With PBEsol, we obtain for a Ga substitutional on Cd in Ba₂CdSe₃ (space group Pnma) (sublattice concentration 1/8) a computed widest gap near the Fermi level of 1.195 eV and a computed gap between filled and empty levels of 0.000 eV.
With r2SCAN, we obtain for a neutral Ca-site vacancy (site 3 of 5) in SrCa₁₁ (space group P4/mmm) (periodic cell with 24 atoms) a mean outward shift of the defect site's first shell of neighbours of -0.016 Å and a largest shift of a host atom of 0.050 Å.